Ga4 O12 Sc1 Y3 in Pm | r²SCAN | electron effective mass: 0.52 mₑ
C1 O2 in Pbcn, at 6 gigapascals | TASK (remark: doubtful) | electron effective mass: 2.39 mₑ
Cd1 Pb5 Se1 Te5 in P3m1, ε$_{biax}$ = -0.8% in the (0001) plane | r²SCAN | electron effective mass: 0.20 mₑ
Cl10 K1 Li1 Sn4 in I422, at 4.5 gigapascals | r²SCAN | electron effective mass: 0.46 mₑ
Al1 As3 Ga4 P2 in Imm2, ε$_{biax}$ = +2.4% in the (010) plane | r²SCAN+rVV10 (remark: doubtful) | electron effective mass: 0.09 mₑ
Br2 I4 In2 Ti1 in C2/m, at the lattice parameters of In$_{2}$ZrBr$_{2}$I$_{4}$ | PBEsol | electron effective mass: 1.21 mₑ
CaC2 in I4/mmm, -3.6% biaxial strain in the (110) plane | PBEsol (remark: doubtful) | electron effective mass: 0.39 mₑ
Al3 As6 B1 Ga2 in Cm, ε$_{biax}$ = +2.4% in the (010) plane | AM05 | electron effective mass: 0.12 mₑ
Cd1 Cu2 Se2 Si1 Te2 in Fmm2 | r²SCAN | electron effective mass: 0.10 mₑ
C$_{8}$H$_{4}$N$_{2}$O$_{2}$ in P2$_{1}$/c | HSE06+D3 (remark: doubtful) | electron effective mass: 2.80 mₑ
Mg8 Se1 Te7 in Fmm2, ε$_{biax}$ = +1.5% in the (100) plane | HSE06 | electron effective mass: 0.19 mₑ
Cd2AlBiO6 in R3 | PBEsol | electron effective mass: 0.14 mₑ
Mg1 O3 V1 in Cmcm, ε$_{biax}$ = -1% in the (010) plane | LDA+U (remark: doubtful) | electron effective mass: 2.49 mₑ
Ga2 Se1 Te2 in Imm2, +2.25% strain along [100], no Poisson relaxation | GLLB-SC | electron effective mass: 0.16 mₑ
Mg3 Mo1 O6 in C2/m | r²SCAN | electron effective mass: 1.31 mₑ
Sr$_{2}$CN$_{2}$H$_{2}$ in P$\bar{3}$m1 | PBEsol | electron effective mass: 0.81 mₑ